DFT results

4H-SiC(000-1) terminated by one H per top-layer C atom, after adsorption of 24.4 O nm⁻², removal of one surface atom as SiO(g), 0.98 nm^2 surface supercell by HSE06//r2SCAN+rVV10 (remark: not checked against measurements; a rebuilt layer, which a real surface needn't reach; an upper bound; its electronic state is in doubt; on the hexagonally stacked one of this polytype's two terraces) => lowest-energy removal cost among the sites examined, any ligands taken off the surface 8.89 eV
O-adsorbed Ir(100) (θ = 6.8 O/nm², initially adsorbate-free surface), removal of one surface atom as Ir(g), 1.18 nm^2 surface supercell by rev-vdW-DF2//r2SCAN+rVV10 (remark: not checked against measurements; an upper bound) => lowest-energy removal cost among the sites examined, any ligands taken off the surface 8.65 eV
pristine rutile GeO2(110) after adsorption of 3.7 HBr/nm², removal of one surface atom as H2O(g), 1.07 nm^2 surface supercell by r2SCAN+rVV10 (remark: not checked against measurements; an upper bound; sensitive to the slab's thickness) => lowest-energy removal cost among the sites examined, any ligands taken off the surface 3.47 eV
initially bare Au(100), after adsorbing 17.8 S per nm², removal of one surface atom as Au(g), 1.34 nm² cell by rev-vdW-DF2//r2SCAN+rVV10 (remark: not checked against measurements; a rebuilt layer, which a real surface needn't reach; an upper bound) => lowest-energy removal cost among the sites examined, any ligands taken off the surface 3.65 eV
initially bare cubic TaN(100) with 5.2 N per nm² removed and 3 F put in place of each, removal of one surface atom as NF3(g), 0.77 nm^2 surface supercell by rev-vdW-DF2//r2SCAN+rVV10 (remark: not checked against measurements; a rebuilt layer, which a real surface needn't reach; an upper bound; its electronic state is in doubt; r2SCAN+rVV10's magnetism here may be an artefact; the slab may be too thin; the starting surface has a lower form) => lowest-energy removal cost among the sites examined, any ligands taken off the surface 16.04 eV
rearranged form of amorphous Al2O3 with F, after replacing 5.4 O per nm² by 2 F each, removal of one surface atom as AlF3(g), 1.11 nm² cell by HSE06//r2SCAN+rVV10 (remark: not checked against measurements; a rebuilt layer, which a real surface needn't reach; an upper bound; one patch of a glass that a learned potential made) => lowest-energy removal cost among the sites examined, any ligands taken off the surface 3.25 eV
initially bare GaAs(110), after adsorbing 8.9 O per nm², removal of one surface atom as GaO(g), 1.35 nm² cell by HSE06//r2SCAN+rVV10 (remark: not checked against measurements; a rebuilt layer, which a real surface needn't reach; an upper bound) => lowest-energy removal cost among the sites examined, any ligands taken off the surface 5.93 eV
TiO2-terminated (001) surface of tetragonal SrTiO3, bare before adsorbing 7.4 HF per nm², removal of one surface atom as H2O(g), 1.21 nm^2 surface supercell by HSE06//r2SCAN+rVV10 (remark: not checked against measurements; a rebuilt layer, which a real surface needn't reach; an upper bound) => lowest-energy removal cost among the sites examined, any ligands taken off the surface 0.67 eV
(10-10) face of β-Si3N4 (4.5 NH2 + 4.5 NH per nm²) after adsorption of 1.5 HCl per nm², removal of one surface atom as NH3(g), 1.32 nm^2 surface supercell by RPBE//r2SCAN+rVV10 (remark: not checked against measurements; an upper bound) => lowest-energy removal cost among the sites examined, any ligands taken off the surface 0.41 eV
aminated (001) surface of monoclinic HfO2, bearing bridging NH2 and OH at 3.8 and 3.8 nm⁻², respectively, after adsorbing 7.6 HF per nm², removal of one surface atom as H2O(g), 1.05 nm^2 surface supercell by rev-vdW-DF2//r2SCAN+rVV10 (remark: not checked against measurements; a rebuilt layer, which a real surface needn't reach; an upper bound; the starting surface has a lower form) => lowest-energy removal cost among the sites examined, any ligands taken off the surface 1.83 eV
initially bare Si0.5Ge0.5(100)-p(2×2) with buckled dimers after adsorption of 6.5 H per nm², removal of one surface atom as GeH(g), 1.23 nm^2 surface supercell by RPBE//r2SCAN+rVV10 (remark: not checked against measurements; an upper bound; one random arrangement of the alloy) => lowest-energy removal cost among the sites examined, any ligands taken off the surface 4.77 eV
F-adsorbed Rh(100) (θ = 10.5 F/nm², initially adsorbate-free surface), removal of one surface atom as RhF3(g), 1.15 nm^2 surface supercell by r2SCAN+rVV10 (remark: not checked against measurements; an upper bound) => lowest-energy removal cost among the sites examined, any ligands taken off the surface 4.82 eV
Cl/AlN(10-10) with 6.5 Cl atoms nm⁻² adsorbed on the originally clean surface, removal of one surface atom as AlCl3(g), 0.93 nm^2 surface supercell by HSE06//r2SCAN+rVV10 (remark: not checked against measurements; a rebuilt layer, which a real surface needn't reach; an upper bound) => lowest-energy removal cost among the sites examined, any ligands taken off the surface 5.58 eV
diamond(100)-(2×1) with one H per dimer atom, HF coverage 2.0 nm⁻², removal of one surface atom as CH2(g), 1.01 nm^2 surface supercell by HSE06//r2SCAN+rVV10 (remark: not checked against measurements; a rebuilt layer, which a real surface needn't reach; an upper bound) => lowest-energy removal cost among the sites examined, any ligands taken off the surface 6.18 eV
Br/ZrN(100) with 14.3 Br atoms nm⁻² adsorbed on the originally clean surface, removal of one surface atom as Zr(g), 0.84 nm^2 surface supercell by rev-vdW-DF2//r2SCAN+rVV10 (remark: not checked against measurements; a rebuilt layer, which a real surface needn't reach; an upper bound; its electronic state is in doubt; may include the layer's own relaxation) => lowest-energy removal cost among the sites examined, any ligands taken off the surface 14.30 eV
originally adsorbate-free Si(100) with buckled dimer rows in p(2×2) order, with 5.1 I nm⁻² added by adsorption, removal of one surface atom as SiI4(g), 1.18 nm^2 surface supercell by RPBE//r2SCAN+rVV10 (remark: not checked against measurements; an upper bound) => lowest-energy removal cost among the sites examined, any ligands taken off the surface 4.32 eV
H/GaN(10-10) with 12.2 H atoms nm⁻² adsorbed on the originally clean surface, removal of one surface atom as NH3(g), 0.99 nm^2 surface supercell by rev-vdW-DF2//r2SCAN+rVV10 (remark: not checked against measurements; an upper bound) => lowest-energy removal cost among the sites examined, any ligands taken off the surface 3.24 eV